Computed values

According to DFT-r2SCAN, ZrRhP (Pnma, no. 62) has a ρ of 8.15 g/cm^3, a signed distance to the hull of all other phases (positive above) of -187 meV atom⁻¹, an atomization energy per atom of 6.23 eV atom⁻¹ and a total DOS at the Fermi energy of 0.08 per eV per atom.
According to r²SCAN, from the Fermi surface, Hf<sub>4</sub>C<sub>3</sub>Sb (P6<sub>3</sub>/mmc, no. 194) has a mean free-carrier plasma frequency ω<sub>pl</sub> of 4.30 eV.